Simulation summary

crystal	case	method	remark	electronic energy of the intermediate relative to the separated reactants (adduct) [kJ/mol]	electronic energy of the second transition state relative to the separated reactants (Ge-O breaks and 2 H transfers) [kJ/mol]	electronic energy of the product complex relative to the separated reactants [kJ/mol]
aqueous cleavage of the Ge-O bond of GeH(GeH3)2-OH (a cluster model of germanium) by F⁻	3 further explicit waters, etchant at 1 mol/L, associative path	ωB97M-V/SMD//B3LYP-D4	this method missed its lab check	-22.3	28.2	15.0